Relaxed structures from a DFT study of F at the coincidence interface of Cu(001) with TiN(001)

They can include metastable forms and reference structures, such as a clean host or a free molecule. Learned potentials proposed many of the starting structures, and made any amorphous part.

A periodic cell (Cu104FN36Ti36), relaxed in r2SCAN with the first 31 atoms held:
177
Lattice="-7.5849 5.0566 0 -5.0566 -7.5849 0 3.7924 -2.5283 23.6599" pbc="T T T"
Ti -2.956 -7.203 19.231
Ti -5.434 -5.484 19.231
N -3.381 -5.057 19.236
Ti -1.305 -4.626 19.229
Ti -8.009 -3.838 19.235
Ti -3.754 -2.96 19.229
N -1.678 -2.529 19.236
Ti 0.374 -2.102 19.231
N 2.525 -1.682 19.234
Ti -2.104 -0.383 19.231
N -0.001 -0.001 19.191
Ti -4.635 1.309 19.235
N -2.529 1.681 19.234
N -0.866 -6.723 19.313
N 0.861 -4.191 19.315
N -5.921 -3.395 19.315
Ti -6.322 -1.265 19.269
N -4.193 -0.863 19.313
Cu -1.182 -6.408 21.412
Cu 1.172 -3.877 21.412
Cu -6.232 -3.709 21.412
Cu -3.877 -1.178 21.412
Cu -6.346 -6.317 21.674
Cu -3.788 -6.297 21.678
Cu -1.272 -1.289 21.678
Cu 1.286 -1.269 21.674
Cu -1.25 -8.886 21.751
Cu -3.756 -3.778 21.751
Cu -1.303 -3.808 21.751
Cu -3.809 1.3 21.751
Cu -6.322 -1.265 21.855
Cu -5.078 1.271 1.547
Cu -2.549 1.279 1.544
Cu -5.09 -6.317 1.555
Cu -10.14 -3.788 1.55
Cu -7.614 -3.778 1.55
Cu -5.073 -3.794 1.568
Cu -2.553 -3.786 1.563
Cu -7.609 -1.266 1.563
Cu -2.564 -1.262 1.565
Cu -10.127 -1.248 1.573
Cu -5.084 -1.243 1.559
Cu -7.617 1.282 1.57
Cu -7.6 3.805 1.557
Cu -6.359 -5.044 3.339
Cu -3.823 0.023 3.347
Cu -1.307 0.011 3.344
Cu -6.352 2.541 3.342
Cu -3.827 2.54 3.339
Cu -3.829 -5.049 3.363
Cu -11.41 -2.51 3.352
Cu -8.891 -2.524 3.358
Cu -6.352 -2.516 3.351
Cu -3.83 -2.514 3.353
Cu -1.304 -2.508 3.357
Cu -8.883 0.013 3.365
Cu -6.356 0.016 3.354
Cu -5.126 -6.305 5.137
Cu -10.163 -3.799 5.139
Cu -7.624 -3.799 5.13
Cu -5.11 -3.781 5.138
Cu -2.577 -3.765 5.143
Cu -7.626 -1.254 5.133
Cu -5.089 -1.24 5.134
Cu -0.048 -1.246 5.128
Cu -7.621 1.3 5.137
Cu -5.097 1.295 5.14
Cu -2.575 1.298 5.144
Cu -10.17 -1.254 5.161
Cu -2.573 -1.229 5.15
Cu -3.888 -7.627 6.907
Cu -3.907 -5.048 6.926
Cu -8.883 -2.567 6.876
Cu -6.357 -2.528 6.916
Cu -3.847 -2.504 6.923
Cu -1.293 -2.461 6.938
Cu -8.899 0.049 6.896
Cu -6.372 0.029 6.895
Cu -3.842 0.067 6.926
Cu -6.404 -5.034 6.99
Cu -1.333 0.07 6.952
Cu -3.844 2.547 7.003
Cu -6.354 2.56 6.978
Cu -2.587 -6.433 8.474
Cu -2.602 -3.751 8.622
Cu -7.639 -1.173 8.636
Cu -7.65 -3.676 8.709
Cu -5.109 -1.287 8.667
Cu -2.635 -1.082 8.661
Cu -5.128 1.208 8.683
Cu -5.176 -6.326 8.773
Cu -5.102 -3.814 8.833
Cu -0.039 -1.225 8.771
Cu -7.661 1.327 8.76
Cu -10.08 -3.996 9.14
Cu -2.658 1.489 9.115
Cu -3.436 -5.244 10.261
Cu -1.583 -2.431 10.273
Cu -6.424 -2.472 10.429
Cu -8.989 -2.043 10.4
Cu -6.436 0.038 10.383
Cu -3.87 -7.558 10.52
Cu -1.359 -0.044 10.613
Cu -3.923 -3.046 10.928
Cu 0.726 -2.418 10.913
Cu -5.749 -5.216 10.951
Cu -1.181 -4.678 10.991
Cu -8.038 -4.171 11.049
Cu -4.574 1.601 10.995
F -4.175 -0.809 11.057
N -2.079 -0.424 12.942
Ti -5.043 -7.592 12.982
N -2.944 -7.176 12.982
N -5.472 -5.471 12.978
Ti -3.354 -5.117 12.962
N -1.237 -4.652 12.982
Ti -10.117 -4.141 12.992
N -8.001 -3.803 13.008
Ti -5.887 -3.347 13.027
N -3.781 -2.943 12.966
Ti -1.671 -2.507 12.969
N 0.452 -2.131 12.962
Ti -8.364 -1.693 12.978
N -6.292 -1.275 12.998
Ti -4.205 -0.854 13.01
Ti -6.707 0.805 13.021
N -4.6 1.232 12.984
Ti -2.503 1.618 13.018
N -7.571 -5.908 15.037
N -3.357 -5.064 15.015
N -10.105 -4.217 15.025
N -1.673 -2.537 15.018
N -8.412 -1.69 15.047
N 0.01 -0.008 15.018
Ti -2.931 -7.162 15.082
Ti -5.464 -5.477 15.065
Ti -1.256 -4.643 15.061
Ti -8 -3.8 15.066
N -5.886 -3.377 15.061
Ti -3.771 -2.965 15.075
Ti 0.433 -2.12 15.061
Ti -6.307 -1.271 15.114
N -4.202 -0.849 15.066
Ti -2.095 -0.437 15.085
N -6.729 0.835 15.057
Ti -4.623 1.27 15.076
Ti -2.53 -9.266 17.154
N -2.943 -7.167 17.193
Ti -0.834 -6.746 17.187
N -5.47 -5.479 17.186
Ti -3.362 -5.068 17.154
N -1.257 -4.639 17.188
Ti 0.847 -4.221 17.178
N -7.999 -3.794 17.197
Ti -5.895 -3.368 17.177
N -3.788 -2.954 17.193
Ti -1.683 -2.525 17.151
N 0.423 -2.112 17.182
N -6.317 -1.266 17.236
Ti -4.211 -0.848 17.171
N -2.103 -0.423 17.192
Ti 0.006 -0.006 17.154
N -4.633 1.262 17.199
Ti -2.519 1.678 17.153
Cu -2.525 -7.557 23.398
Cu -0.01 -7.605 23.437
Cu -2.522 -5.081 23.443
Cu -0.039 -5.057 23.434
Cu -7.564 -5.032 23.44
Cu -5.093 -5.037 23.4
Cu -5.044 -2.523 23.436
Cu -2.565 -2.493 23.439
Cu 0.009 -2.537 23.4
Cu 2.483 -2.547 23.435
Cu -5.073 0.029 23.437
Cu -2.557 -0.021 23.398
Cu -0.013 0.006 23.425

A periodic cell (Cu104FN36Ti36), relaxed in r2SCAN with the first 31 atoms held:
177
Lattice="-7.5849 5.0566 0 -5.0566 -7.5849 0 3.7924 -2.5283 23.6599" pbc="T T T"
Ti -2.956 -7.203 19.231
Ti -5.434 -5.484 19.231
N -3.381 -5.057 19.236
Ti -1.305 -4.626 19.229
Ti -8.009 -3.838 19.235
Ti -3.754 -2.96 19.229
N -1.678 -2.529 19.236
Ti 0.374 -2.102 19.231
N 2.525 -1.682 19.234
Ti -2.104 -0.383 19.231
N -0.001 -0.001 19.191
Ti -4.635 1.309 19.235
N -2.529 1.681 19.234
N -0.866 -6.723 19.313
N 0.861 -4.191 19.315
N -5.921 -3.395 19.315
Ti -6.322 -1.265 19.269
N -4.193 -0.863 19.313
Cu -1.182 -6.408 21.412
Cu 1.172 -3.877 21.412
Cu -6.232 -3.709 21.412
Cu -3.877 -1.178 21.412
Cu -6.346 -6.317 21.674
Cu -3.788 -6.297 21.678
Cu -1.272 -1.289 21.678
Cu 1.286 -1.269 21.674
Cu -1.25 -8.886 21.751
Cu -3.756 -3.778 21.751
Cu -1.303 -3.808 21.751
Cu -3.809 1.3 21.751
Cu -6.322 -1.265 21.855
Cu -7.583 -3.794 1.55
Cu -2.52 1.264 1.547
Cu -5.061 -6.331 1.557
Cu -10.11 -3.803 1.551
Cu -5.046 -3.809 1.569
Cu -2.522 -3.8 1.564
Cu -10.096 -1.264 1.573
Cu -7.576 -1.282 1.563
Cu -5.052 -1.259 1.562
Cu -2.533 -1.278 1.569
Cu -7.582 1.266 1.572
Cu -5.045 1.254 1.551
Cu -7.567 3.792 1.556
Cu -6.318 -5.067 3.344
Cu -1.262 -0.01 3.348
Cu -6.301 2.519 3.345
Cu -3.779 2.518 3.342
Cu -3.786 -5.071 3.362
Cu -11.365 -2.531 3.353
Cu -8.845 -2.546 3.358
Cu -6.31 -2.539 3.356
Cu -3.788 -2.536 3.356
Cu -1.252 -2.529 3.355
Cu -8.833 -0.011 3.361
Cu -6.306 -0.01 3.359
Cu -3.774 -0.001 3.356
Cu -5.069 -6.329 5.139
Cu -10.096 -3.824 5.141
Cu -7.574 -3.825 5.145
Cu -5.061 -3.811 5.14
Cu -2.515 -3.797 5.13
Cu -7.571 -1.286 5.138
Cu -5.029 -1.273 5.146
Cu 0.022 -1.269 5.128
Cu -7.548 1.266 5.132
Cu -5.024 1.262 5.148
Cu -10.109 -1.279 5.155
Cu -2.511 -1.267 5.154
Cu -2.517 1.267 5.158
Cu -3.796 -7.636 6.907
Cu -3.838 -5.072 6.922
Cu -8.834 -2.587 6.909
Cu -6.305 -2.559 6.921
Cu -3.768 -2.572 6.919
Cu -1.192 -2.521 6.914
Cu -8.828 0.022 6.885
Cu -6.29 -0.007 6.905
Cu -1.253 0.023 6.945
Cu -6.344 -5.072 7.009
Cu -3.753 0.011 6.956
Cu -6.261 2.523 6.967
Cu -3.77 2.513 7.023
Cu -2.535 -6.393 8.506
Cu -2.452 -1.282 8.618
Cu -7.586 -1.165 8.65
Cu -2.458 -3.779 8.661
Cu -7.578 -3.704 8.731
Cu -5.036 -1.384 8.66
Cu 0.076 -1.263 8.727
Cu -5.043 1.175 8.709
Cu -5.109 -6.365 8.767
Cu -5.029 -3.866 8.831
Cu -7.56 1.317 8.761
Cu -10.036 -3.997 9.119
Cu -2.589 1.452 9.156
Cu -3.445 -5.193 10.282
Cu -6.376 -2.448 10.44
Cu -8.939 -2.088 10.381
Cu -3.785 -0.411 10.369
Cu -6.3 0.005 10.422
Cu -3.814 -7.553 10.538
Cu -1.269 -0.128 10.521
Cu -1.103 -4.753 10.866
Cu -4.03 -2.891 10.907
Cu 0.731 -2.397 10.861
Cu -5.744 -5.269 10.95
F -1.691 -2.42 11.038
Cu -7.996 -4.16 11.067
Cu -4.606 1.678 11.055
N -1.26 -4.624 12.931
N -3.795 -2.937 12.948
Ti -5.057 -7.58 12.998
N -2.965 -7.164 12.971
N -5.495 -5.472 12.968
Ti -3.358 -5.083 12.955
Ti -10.131 -4.123 13.001
N -8.021 -3.788 13.018
Ti -5.916 -3.351 13.015
Ti -1.694 -2.478 13.008
N 0.415 -2.115 12.95
Ti -8.379 -1.678 12.983
N -6.326 -1.262 13.005
Ti -4.276 -0.852 12.99
N -2.099 -0.423 12.973
Ti -6.748 0.828 13.013
N -4.632 1.265 13.006
Ti -2.525 1.601 12.999
N -3.372 -5.051 15.015
N -10.12 -4.207 15.03
N -1.69 -2.525 15.041
N -8.428 -1.68 15.043
N -0.004 0.002 15.026
N -2.531 1.683 15.031
Ti -2.943 -7.144 15.078
Ti -5.475 -5.473 15.058
Ti -1.274 -4.634 15.066
Ti -8.014 -3.8 15.069
N -5.904 -3.371 15.051
Ti -3.797 -2.955 15.069
Ti 0.424 -2.107 15.07
Ti -6.324 -1.259 15.108
N -4.223 -0.845 15.051
Ti -2.125 -0.424 15.089
N -6.749 0.847 15.056
Ti -4.642 1.27 15.066
Ti -1.693 -2.521 17.139
Ti -2.535 -9.264 17.156
Ti -5.057 -7.581 17.151
N -2.949 -7.163 17.19
Ti -0.839 -6.739 17.182
N -5.477 -5.475 17.183
Ti -3.369 -5.065 17.151
N -1.265 -4.635 17.19
Ti 0.842 -4.22 17.177
N -8.006 -3.791 17.197
Ti -5.903 -3.366 17.179
N -3.798 -2.949 17.191
N 0.416 -2.108 17.188
N -6.325 -1.265 17.233
Ti -4.226 -0.842 17.182
N -2.112 -0.419 17.195
N -4.641 1.266 17.196
Ti -2.528 1.679 17.158
Cu -2.512 -7.564 23.399
Cu 0.006 -7.614 23.437
Cu -2.504 -5.089 23.44
Cu -0.024 -5.063 23.436
Cu -7.549 -5.037 23.436
Cu -5.077 -5.046 23.402
Cu 2.498 -2.554 23.437
Cu -5.029 -2.528 23.436
Cu -2.547 -2.504 23.443
Cu 0.025 -2.546 23.399
Cu -5.056 0.02 23.438
Cu -2.541 -0.028 23.4
Cu 0.001 -0.003 23.426

A periodic cell (Cu104FN36Ti36), relaxed in r2SCAN with the first 31 atoms held:
177
Lattice="-7.5849 5.0566 0 -5.0566 -7.5849 0 3.7924 -2.5283 23.6599" pbc="T T T"
Ti -2.956 -7.203 19.231
Ti -5.434 -5.484 19.231
N -3.381 -5.057 19.236
Ti -1.305 -4.626 19.229
Ti -8.009 -3.838 19.235
Ti -3.754 -2.96 19.229
N -1.678 -2.529 19.236
Ti 0.374 -2.102 19.231
N 2.525 -1.682 19.234
Ti -2.104 -0.383 19.231
N -0.001 -0.001 19.191
Ti -4.635 1.309 19.235
N -2.529 1.681 19.234
N -0.866 -6.723 19.313
N 0.861 -4.191 19.315
N -5.921 -3.395 19.315
Ti -6.322 -1.265 19.269
N -4.193 -0.863 19.313
Cu -1.182 -6.408 21.412
Cu 1.172 -3.877 21.412
Cu -6.232 -3.709 21.412
Cu -3.877 -1.178 21.412
Cu -6.346 -6.317 21.674
Cu -3.788 -6.297 21.678
Cu -1.272 -1.289 21.678
Cu 1.286 -1.269 21.674
Cu -1.25 -8.886 21.751
Cu -3.756 -3.778 21.751
Cu -1.303 -3.808 21.751
Cu -3.809 1.3 21.751
Cu -6.322 -1.265 21.855
Cu -5.03 -6.324 1.542
Cu -10.08 -3.794 1.536
Cu -7.553 -3.783 1.538
Cu -5.016 1.262 1.541
Cu -2.49 1.272 1.535
Cu -7.538 3.8 1.541
Cu -5.014 -3.799 1.559
Cu -2.491 -3.791 1.553
Cu -10.061 -1.256 1.556
Cu -7.546 -1.276 1.553
Cu -5.023 -1.251 1.555
Cu -2.504 -1.269 1.561
Cu -7.554 1.274 1.562
Cu -6.271 -5.055 3.321
Cu -3.736 -5.065 3.336
Cu -8.791 -5.047 3.317
Cu -11.317 -2.519 3.328
Cu -8.798 -2.532 3.346
Cu -6.268 -2.527 3.346
Cu -3.742 -2.526 3.344
Cu -1.209 -2.515 3.339
Cu -8.788 -0.002 3.346
Cu -6.269 0.001 3.344
Cu -3.73 0.012 3.338
Cu -1.212 0.002 3.332
Cu -6.265 2.535 3.324
Cu -4.992 -6.313 5.115
Cu -10.042 -3.804 5.122
Cu -7.518 -3.814 5.122
Cu -4.993 -3.821 5.111
Cu -2.457 -3.792 5.103
Cu -10.047 -1.269 5.141
Cu -7.523 -1.266 5.141
Cu -4.976 -1.256 5.115
Cu 0.088 -1.253 5.112
Cu -2.449 -1.247 5.136
Cu -7.507 1.284 5.114
Cu -4.973 1.302 5.095
Cu -2.454 1.293 5.121
Cu -6.211 0.066 6.841
Cu -3.714 -7.621 6.899
Cu -3.729 -5.069 6.927
Cu -8.762 -2.593 6.897
Cu -6.204 -2.576 6.864
Cu -3.702 -2.569 6.867
Cu -1.129 -2.51 6.884
Cu -8.798 0.044 6.906
Cu -3.72 0.076 6.87
Cu -1.155 0.069 6.897
Cu -6.272 -5.064 6.981
Cu -8.769 -5.05 7.006
Cu -6.191 2.537 6.968
Cu -7.4 -1.189 8.446
Cu -2.432 -1.15 8.442
Cu -2.441 -6.47 8.573
Cu -4.937 -1.33 8.6
Cu -5.009 -6.341 8.729
Cu -7.465 -3.728 8.741
Cu -2.424 -3.705 8.71
Cu 0.155 -1.236 8.696
Cu -4.992 1.176 8.74
Cu -4.92 -3.839 8.766
Cu -7.546 1.326 8.784
Cu -9.958 -3.954 9.079
Cu -2.517 1.4 9.08
Cu -3.419 -5.228 10.269
Cu -1.517 -2.105 10.331
Cu -6.169 -2.49 10.397
Cu -8.49 -1.715 10.363
Cu -3.609 -0.537 10.394
Cu -6.329 -0.069 10.413
Cu -5.806 -4.965 10.81
Cu -6.729 2.506 10.809
Cu -3.037 -7.574 10.93
Cu -1.156 -4.423 10.98
Cu -3.785 -2.945 10.975
F -0.279 -0.04 11.023
Cu -8.143 -4.008 11.056
Cu -4.493 1.558 11.061
N -3.006 -7.183 12.949
N -5.528 -5.486 12.913
N 0.403 -2.108 12.948
Ti -3.41 -5.087 12.96
N -1.281 -4.637 12.98
N -8.039 -3.789 13.026
Ti -5.929 -3.335 13.008
N -3.82 -2.951 12.986
Ti -1.709 -2.502 13.007
Ti -8.384 -1.669 12.978
N -6.334 -1.26 13.014
Ti -4.266 -0.843 12.983
N -2.134 -0.418 13.037
Ti -0.086 -0.019 12.964
Ti -6.75 0.818 13.019
N -4.647 1.266 13.022
Ti -2.524 1.636 13.026
Ti -5.105 3.375 13.038
N -3.392 -5.063 15.013
N -1.707 -2.535 15.034
N -8.446 -1.684 15.043
N -0.025 -0.003 15.028
N -2.544 1.686 15.039
N -5.08 3.371 15.049
Ti -2.966 -7.16 15.062
Ti -5.487 -5.477 15.07
Ti -1.293 -4.647 15.067
Ti -8.029 -3.783 15.074
N -5.916 -3.374 15.053
Ti -3.809 -2.953 15.068
Ti 0.397 -2.109 15.079
Ti -6.337 -1.265 15.117
N -4.234 -0.848 15.054
Ti -2.141 -0.435 15.105
N -6.762 0.841 15.062
Ti -4.649 1.261 15.084
Ti -0.009 0.001 17.149
N -2.958 -7.166 17.183
Ti -0.845 -6.74 17.188
N -5.484 -5.477 17.187
Ti -3.382 -5.066 17.151
N -1.274 -4.638 17.191
Ti 0.834 -4.222 17.182
N -8.013 -3.79 17.199
Ti -5.907 -3.367 17.182
N -3.804 -2.952 17.192
Ti -1.698 -2.528 17.154
N 0.408 -2.111 17.193
Ti 2.512 -1.682 17.154
N -6.331 -1.266 17.236
Ti -4.235 -0.847 17.194
N -2.12 -0.421 17.203
N -4.647 1.262 17.203
Ti -2.53 1.683 17.156
Cu -5.04 -7.585 23.419
Cu -2.496 -7.558 23.392
Cu 0.022 -7.611 23.431
Cu -2.488 -5.087 23.434
Cu -0.008 -5.055 23.432
Cu -7.532 -5.032 23.427
Cu -5.062 -5.042 23.395
Cu -5.01 -2.52 23.429
Cu -2.531 -2.501 23.44
Cu 0.039 -2.543 23.393
Cu 2.511 -2.55 23.433
Cu -5.043 0.023 23.432
Cu -2.528 -0.025 23.394

A periodic cell (Cu104FN36Ti36), relaxed in r2SCAN with the first 31 atoms held:
177
Lattice="-7.5849 5.0566 0 -5.0566 -7.5849 0 3.7924 -2.5283 23.6599" pbc="T T T"
Ti -2.956 -7.203 19.231
Ti -5.434 -5.484 19.231
N -3.381 -5.057 19.236
Ti -1.305 -4.626 19.229
Ti -8.009 -3.838 19.235
Ti -3.754 -2.96 19.229
N -1.678 -2.529 19.236
Ti 0.374 -2.102 19.231
N 2.525 -1.682 19.234
Ti -2.104 -0.383 19.231
N -0.001 -0.001 19.191
Ti -4.635 1.309 19.235
N -2.529 1.681 19.234
N -0.866 -6.723 19.313
N 0.861 -4.191 19.315
N -5.921 -3.395 19.315
Ti -6.322 -1.265 19.269
N -4.193 -0.863 19.313
Cu -1.182 -6.408 21.412
Cu 1.172 -3.877 21.412
Cu -6.232 -3.709 21.412
Cu -3.877 -1.178 21.412
Cu -6.346 -6.317 21.674
Cu -3.788 -6.297 21.678
Cu -1.272 -1.289 21.678
Cu 1.286 -1.269 21.674
Cu -1.25 -8.886 21.751
Cu -3.756 -3.778 21.751
Cu -1.303 -3.808 21.751
Cu -3.809 1.3 21.751
Cu -6.322 -1.265 21.855
Cu -5.059 -6.369 1.545
Cu -10.108 -3.842 1.535
Cu -7.582 -3.835 1.536
Cu -7.575 -1.321 1.547
Cu -5.042 1.215 1.536
Cu -2.519 1.224 1.54
Cu -7.568 3.754 1.548
Cu -5.038 -3.847 1.56
Cu -2.52 -3.836 1.558
Cu -10.094 -1.299 1.56
Cu -5.047 -1.298 1.553
Cu -2.531 -1.317 1.563
Cu -7.583 1.232 1.562
Cu -6.315 -5.121 3.326
Cu -3.78 -5.127 3.349
Cu -11.356 -2.589 3.33
Cu -8.841 -2.605 3.335
Cu -6.31 -2.599 3.331
Cu -8.829 -0.069 3.344
Cu -6.307 -0.067 3.331
Cu -3.773 -0.055 3.344
Cu -1.257 -0.067 3.336
Cu -6.298 2.463 3.325
Cu -3.78 2.462 3.328
Cu -3.782 -2.593 3.353
Cu -1.249 -2.589 3.352
Cu -5.047 -6.408 5.108
Cu -10.094 -3.896 5.13
Cu -7.578 -3.892 5.126
Cu -5.065 -3.888 5.119
Cu -2.504 -3.889 5.127
Cu -10.093 -1.369 5.131
Cu -7.565 -1.368 5.115
Cu -5.054 -1.343 5.111
Cu -2.502 -1.338 5.134
Cu 0.048 -1.342 5.106
Cu -7.538 1.178 5.112
Cu -5.042 1.191 5.124
Cu -2.509 1.203 5.132
Cu -3.762 -7.734 6.928
Cu -3.804 -5.206 6.892
Cu -8.831 -2.675 6.915
Cu -3.809 -2.651 6.851
Cu -6.326 -2.64 6.923
Cu -1.159 -2.616 6.86
Cu -8.779 -0.12 6.877
Cu -6.307 -0.102 6.929
Cu -3.791 -0.081 6.868
Cu -1.199 -0.061 6.893
Cu -6.308 -5.147 6.954
Cu -6.272 2.411 6.976
Cu -3.802 2.424 6.979
Cu -2.462 -3.895 8.448
Cu -2.499 -1.352 8.493
Cu -2.466 -6.518 8.601
Cu -7.63 -3.912 8.7
Cu -5.032 -1.486 8.66
Cu 0.036 -1.367 8.719
Cu -7.572 -1.313 8.726
Cu -5.012 1.043 8.721
Cu -2.492 1.132 8.709
Cu -5.014 -6.43 8.778
Cu -5.022 -3.955 8.777
Cu -7.513 1.197 8.882
Cu -10.146 -4.069 9.049
Cu -3.308 -5.077 10.25
Cu -1.687 -2.644 10.28
Cu -3.689 -0.489 10.346
Cu -6.386 -2.749 10.394
Cu -8.812 -2.467 10.433
Cu -6.194 -0.31 10.531
Cu -1.163 -0.26 10.482
Cu -3.694 -7.454 10.644
Cu -1.003 -4.913 10.917
Cu -5.516 -5.233 10.966
Cu -4.032 -2.877 10.977
Cu 0.588 -2.208 10.991
Cu -4.852 1.652 11.023
F -7.652 -5.69 11.051
N -1.264 -4.625 12.944
Ti -1.715 -2.458 12.934
Ti -5.103 -7.543 13.001
N -2.982 -7.133 12.966
Ti -7.614 -5.826 13.03
N -5.515 -5.434 12.989
Ti -3.35 -5.065 12.961
Ti -10.103 -4.099 13.026
N -8.024 -3.75 13.03
Ti -5.937 -3.304 13.04
N -3.812 -2.9 12.973
N 0.409 -2.084 12.988
Ti -8.381 -1.68 13.002
N -6.321 -1.223 13.023
Ti -4.253 -0.791 12.995
N -2.114 -0.363 12.966
Ti -6.767 0.848 13.017
N -4.629 1.333 12.997
N -5.072 -7.556 15.027
N -3.376 -5.029 15.012
N -10.129 -4.179 15.041
N -1.7 -2.502 15.006
N -4.224 -0.812 15.05
Ti -2.961 -7.127 15.079
N -7.596 -5.865 15.058
Ti -5.474 -5.445 15.081
Ti -1.279 -4.61 15.065
Ti -8.013 -3.754 15.114
N -5.903 -3.341 15.068
Ti -3.789 -2.922 15.06
Ti 0.394 -2.083 15.056
N -8.434 -1.656 15.057
Ti -6.319 -1.23 15.115
Ti -2.128 -0.397 15.078
N -6.755 0.87 15.052
Ti -4.656 1.301 15.083
Ti -7.588 -5.892 17.149
Ti -2.54 -9.251 17.154
Ti -5.066 -7.574 17.153
N -2.954 -7.152 17.193
Ti -0.843 -6.725 17.185
N -5.477 -5.463 17.192
Ti -3.368 -5.051 17.151
N -1.268 -4.621 17.189
Ti 0.834 -4.208 17.177
N -8.01 -3.776 17.219
Ti -5.903 -3.352 17.182
N -3.797 -2.937 17.19
Ti -1.696 -2.511 17.157
N 0.41 -2.096 17.183
N -6.324 -1.251 17.237
Ti -4.22 -0.831 17.181
N -2.115 -0.409 17.194
N -4.646 1.277 17.203
Cu -2.51 -7.583 23.396
Cu 0.01 -7.633 23.43
Cu -7.551 -5.057 23.433
Cu -5.077 -5.064 23.395
Cu -2.5 -5.111 23.431
Cu -0.024 -5.082 23.431
Cu 0.028 -2.566 23.393
Cu 2.495 -2.574 23.43
Cu -5.031 -2.546 23.431
Cu -2.546 -2.522 23.439
Cu -5.053 0.001 23.434
Cu -2.542 -0.045 23.392
Cu 0.003 -0.024 23.418
